the aqueous oxidation of the Ge-Si bond of Ge(OH)3-SiH3 (a cluster model of SiGe) by H2O2 with HF, 3 further explicit waters, etchant at 1 mol/L, its parts already together, multistep oxidation | ωB97M-V/C-PCM//B3LYP-D4 (remark: this method missed its lab check; in ωB97M-V/SMD it lies below a neighboring minimum, so is no barrier from that side) | Gibbs energy of the third transition state relative to the separated reactants (2 H transfers, 25 °C): -6.3 kJ/mol
NiSi2 [Fm-3m], dissolved Hf, rich limits set by the pure elements or spontaneous vacancies, ignoring other compounds | RPBE on r2SCAN geometries (remark: the same calculation in r2SCAN missed its lab check; this route is in doubt) | equilibrium activation energy of diffusion by Ni vacancies, from its most stable site (Ni-rich): 7.05 eV | equilibrium activation energy of diffusion by Ni vacancies, from its most stable site (Si-rich): 4.70 eV
OH-terminated anatase TiO2(001) (4.7 terminal OH nm⁻²), O atom (bonded to H and O; donating an H bond to O) of intact adsorbed H2O2, adsorbate coverage of 0.78 per nm² | r2SCAN on r2SCAN+rVV10 geometries (remark: the real surface's full reconstruction is left out; less sure, as electrons probably drifted into a level that the hole pulls down) | Bader charge of O (with the core hole, counting its charge): -0.56 e | adsorbate's gain of Bader electrons with the core hole (which overstates the charge transfer): 0.32
bare Ag(111) surface, ordered monolayer of the sulfonic acid C4H10O3S (R-SO3H → RSO3* + ½ H2, R = butyl), grafting density 3.47 molecules/nm², 1 per simulation cell | rev-vdW-DF2 (remark: this kind of calculation missed its lab check; such changes were mostly too negative) | change in work function on coating: -0.74 eV
rutile SnO2 [P42/mnm], Nb on Sn's site next to Zn on Sn's site, charge +1, spin 1, about C1 symmetry, nucleus: O with 2 Sn at 2.15 to 2.17 Å and 1 Zn at 2.32 Å, with the most spin | HSE | principal ¹⁷O hyperfine value (smallest in size): 41.9 MHz | principal ¹⁷O hyperfine value (middle in size): 42.3 MHz | principal ¹⁷O hyperfine value (largest in size): -160 MHz | core-polarization part of the isotropic ¹⁷O hyperfine coupling: 58.0 MHz
shorted thin-film capacitor of wurtzite-structured AlN(0001) with Ti-terminated TiN(111) as top and bottom electrodes, 8 cation planes thick, rock-salt TiN strained to fit the film, abrupt single-domain model, with 1 N added for each outermost cation at its top interface, polarized toward the top interface | PBEsol with a finer k-mesh on r2SCAN+rVV10 geometries (remark: not checked against measurements; includes any change in the interface's reconstruction) | energy change from the stoichiometric interface (relative to N2 at 0 K, uncorrected): -2.56 eV per N added
bare Ta(110) surface, ordered monolayer of the alkyne C14H26 (R-C≡CH → RCC* + ½ H2, R = dodecyl), grafting density 3.72 molecules/nm², 2 per simulation cell | optB88-vdW on rev-vdW-DF2 geometries (remark: not checked against measurements; noisy by about 0.05 eV) | work function of the uncoated surface: 4.99 eV
N2 adsorbed on Rh(111) precovered with 1.9 (EtCp) per nm², 1.57 nm² cell | r2SCAN+rVV10//rev-vdW-DF2 (remark: the same calculation in rev-vdW-DF2 missed its lab check on clean surfaces; the slab's lower magnetic state isn't used; the clean surface's cell may differ in width) | change in adsorption energy from the clean surface (positive if weaker): 0.00 eV